Computed values

Formula & Space group & System & Functional & Remark & Result \\
\hline
the reactant complex of the gas-phase ligand exchange BH(CH3)2 + BH3 → BH2CH3 + BH2CH3 & - & singlet & ωB97M-V//ωB97X-D3(BJ) & not checked against measurements & enthalpy relative to the separated reactants at 298 K -136.4 kJ mol⁻¹ \\
gaseous B(CH3)2(N(CH3)2) & - & - & ωB97X-D3(BJ) & - & dipole moment μ 1.20 D \\
In-Ga-Zn oxide (amorphous, 1:3:6 metal atomic ratio) & - & O atom (neighbours Ga at 1.82 Å (which has 3 O), Zn at 2.06 Å (5 O), In at 2.10 Å (5 O); 3.1 Å from the defect) at an O vacancy holding one H (charge 0; as H on metal; the missing O was bonded to 1 In, 2 Ga and 1 Zn; nearest metals Zn at 1.7 Å, Ga at 1.9 Å, Ga at 2.3 Å, In at 2.7 Å and Ga at 3.2 Å) & r²SCAN & not checked against measurements; a learned potential made the glass; it may ionize in a larger cell; this form is never the stable one in HSE06 & isotropic hyperfine interaction constant of the ¹⁷O nucleus -70.4 MHz; smallest-magnitude principal value of the ¹⁷O hyperfine tensor -60.7 MHz; ¹⁷O HFC tensor principal value of intermediate magnitude -61.0 MHz; ¹⁷O HFC tensor principal value of greatest magnitude -89.5 MHz \\
In-Ga-Zn oxide (amorphous, 3:1:1 metal atomic ratio) & - & O atom (bonded to 2 In and 2 Zn; 2.36 Å from the defect) at an O vacancy with one H 2.7 Å away (charge -1; as H on metal; the missing O was bonded to 4 In; the metals nearest to the vacant site are In at 1.9 Å, In at 2.3 Å, In at 2.6 Å, In at 2.7 Å and In at 2.8 Å) & r²SCAN & not checked against measurements; a learned potential made the glass; it may ionize in a larger cell; metals trap two of the electrons, and in HSE06 such forms are almost never as stable as charge +1; without the cell's charged background, about 0.2 eV higher per unit of positive charge; with the core hole its sign may differ & O 1s binding energy shift without final-state effects, relative to the O average in the defect-free film -0.13 eV; O 1s BE shift (initial state only, same atom, defective minus pristine) -0.16 eV \\
perovskite SrZrO3 with 1 La for Sr and 1 K for Sr in 8 formula units & - & lowest arrangement found, stress-free, space group Pm, pseudocubic axes a ≤ b ≤ c, single domain at 0 K and fixed strain & r2SCAN+rVV10 with PBEsol's Born charges and ε∞ & this method missed its lab check; the cell is polar, so this may be a frozen ferroelectric's response & avg. static dielectric constant κ 33.5; static dielectric constant ε0 in the a direction 34.1; total (electronic + ionic) dielectric constant along b 35.2; static k value in the c direction 31.3 \\
unsupported (011) nanosheet comprising 8 cationic layers of m-Hf₀.₅Zr₀.₅O₂ (P21/c) & - & alternating Hf and Zr planes, 1 O adsorbed as peroxide on each surface per 38 Å² cell & r2SCAN+rVV10 & not checked against measurements & tensile surface stress along the 5.11 Å in-plane lattice vector (compression negative) -1.18 N/m; surface stress in the in-plane direction orthogonal to the 5.11 Å edge of the surface cell (positive values tensile) 2.15 N/m; magnitude of the surface shear stress along the 5.11 Å cell edge 0.69 N/m \\
α-Al₂O₃ & R3̄c & point defect Moᵢ, total magnetic moment 3 μB for q = +3 and 2 μB for q = +2 & DD-r2SCAN & the same atoms are lower as another defect; such barriers missed their lab check, and real ones can be far lower & hole capture barrier Eb (classical, CCD, initial charge state q = +2) 1.34 eV; activation barrier for capture of a hole at charge +2, Marcus model 1.14 eV \\
amorphous MgSiO₃ network & - & one H2O molecule, at one cell's bottleneck, in a ring of 1 Mg, 4 Si and 5 O atoms, centred 1.8 Å from the nearest atom of the undisturbed glass, closest contact H to O 1.57 Å & PBE0-D3(BJ) on r2SCAN+rVV10 geometries & not checked against measurements; a learned potential made the glass; bonds of the glass change; for the intact gas, which may also react with the glass; a lower path may be missing & permeation barrier (highest point on the lowest-barrier path through the glass, relative to the free gas) 1.56 eV; activation energy for diffusion, from the most stable site to the top of the easiest path through the glass 2.88 eV \\